Simulation summary

Crystal, Space group, Method, Remark, Highest zone-center phonon [cm-1]
cubic AgAlAuY, F4̄3m, GGA-PBEsol, without LO-TO splitting, 202
rhombohedral Au₃Ba₄, R3̄m, GGA-PBEsol, without LO-TO splitting, 87
tetragonal Mg₄Zn₅Zr, P4/mmm, GGA-PBEsol, without LO-TO splitting, 245
tetragonal AgAlSe₄Zn₂, I4̄2m, SevenNet-l3i5 (machine-learned potential), without LO-TO splitting, 339
orthorhombic Ag₉Cu, Pmmm, EAM (force field), without LO-TO splitting, 185
LaC8, P6/mmm, GGA-PBEsol, without LO-TO splitting, 1516
SrGeF, R-3m, GGA-PBEsol, without LO-TO splitting, 273
tetragonal HI₂K, I4/mcm, DFT-LDA, without LO-TO splitting, 1077
monoclinic Ag₂GaS₃, Cc, GGA-PBEsol, without LO-TO splitting, 345
Mn8Co, I4/mmm, GGA-PBEsol, not the ground state; doubtful; without LO-TO splitting, 277
hexagonal Pd₆Sb₂Si, P6̄2m, GGA-PBEsol, without LO-TO splitting, 345
Ag7In6, R-3m, MACE-MPA-0 (machine-learned potential), without LO-TO splitting, 166